DFT results

- Ba2SF2 (space group P-3m1), on the lattice of Sr2SF2: HSE06 calculated smallest direct gap 4.543 eV
- ordered In0.5Ga0.5S0.75Se0.25 (space group Cm, monoclinic): HSE12s calculated smallest direct gap 1.891 eV
- NiRb2F6 (space group Fm-3m, cubic): PBEsol calculated smallest direct gap 1.658 eV
- Al2Sc2InYN6 (space group Cm, monoclinic), under +1.5% shear between [001] and [010]: DD-RSH-CAM calculated smallest direct gap 2.908 eV